DFT results

ωB97M-V//r2SCAN+rVV10 with a CCSD(T) cluster correction gives the reaction O-H* + SiH3Cl → O-SiH3* + HCl on amorphous SiO₂ with 4.1 OH per 100 Å² of surface (1.45 nm² periodic slab model) (remark: r2SCAN+rVV10 missed its lab check on barriers; one patch of a glass that a learned potential made; the reference surface relaxed to a lower form; the slab has a lower form) an E_TS − E(separated reactants) of 0.53 eV.

rev-vdW-DF2//r2SCAN+rVV10 predicts that the reaction RuCpEt(CO)2 → C9H9O2Ru* + H* (by C-H scission; RuCpEt(CO)2 = dicarbonyl(cyclopentadienyl)(ethyl)ruthenium) at a full inhibitor layer of aniline (bound by aniline → C6H6N* + ½ H2; 1.9 per nm²) on bare Ru(0001) slab (1.57 nm² periodic slab model) (remark: not checked against measurements; a higher saddle may lie on the way; an unconfirmed saddle) has an E_TS − E(separated reactants) of -1.02 eV, an activation energy E_a referenced to the adsorbed state of 0.47 eV and a change in transition-state energy on inhibition, inhibited minus uninhibited, most favourable site on each surface of 1.50 eV.

r2SCAN+rVV10 predicts that the reaction O-H* + SiHCl3 → O-SiHCl2* + HCl on amorphous Al₂O₃ with 7.2 OH per 100 Å² of surface (1.11 nm² periodic slab model) (remark: this method missed its lab check on barriers; one patch of a glass that a learned potential made; other bonds change too; the slab has a lower form) has an E_TS − E(separated reactants) of -0.91 eV.

optB88-vdW//r2SCAN+rVV10 predicts that the reaction Mo(PhEt)2 → C16H19Mo* + H* (by C-H scission; Mo(PhEt)2 = bis(ethylbenzene)molybdenum) at a full inhibitor layer of acetic acid (bound by AcOH → C2H3O2* + ½ H2; 7.4 per nm²), less one molecule per cell, on bare W(110) (1.48 nm² cell) (remark: not checked against measurements; an unconfirmed saddle) has an E_TS − E(separated reactants) of 1.51 eV, an activation energy E_a referenced to the adsorbed state of 2.31 eV and a change in transition-state energy on inhibition, inhibited minus uninhibited, most favourable site on each surface of 4.40 eV.

r2SCAN+rVV10 gives the reaction N-H* + Hf(NEtMe)4 → N-Hf(NEtMe)3* + HNEtMe (Hf(NEtMe)4 = tetrakis(ethylmethylamido)hafnium) at a full inhibitor layer of butanal (bound by butanal → C4H8O*; 0.9 per nm²) on amorphous Si₃N₄ with 4.3×10¹⁴ cm⁻² NH₂ and 4.3×10¹⁴ cm⁻² NH (1.16 nm² periodic slab model) (remark: not checked against measurements; its edge-sharing tetrahedra may be unusually reactive; one patch of a glass that a learned potential made; the slab has a lower form) an E_TS − E(separated reactants) of -0.68 eV, a change in transition-state energy on inhibition, inhibited minus uninhibited, most favourable site on each surface of 0.09 eV, a reaction energy from the separated reactants to the adsorbed products of -1.30 eV and an E(separated products) − E(separated reactants) of -0.80 eV.

optB88-vdW//r2SCAN+rVV10 predicts that the reaction O-H* + HfCl4 → O-HfCl3* + HCl at a full inhibitor layer of trimethoxy(propyl)silane (bound by Si(nPr)(OMe)3 + H* → SiC5H13O2* + CH4O; 2.5 per nm²) on amorphous HfO₂ with 6.7 OH per 100 Å² of surface (1.19 nm² periodic slab model) (remark: not checked against measurements; from a constrained structure, not a true saddle; one patch of a glass that a learned potential made; the true top may be higher) has an E_TS − E(separated reactants) of 0.50 eV, an activation energy E_a referenced to the adsorbed state of 1.66 eV and a change in transition-state energy on inhibition, inhibited minus uninhibited, most favourable site on each surface of 1.99 eV.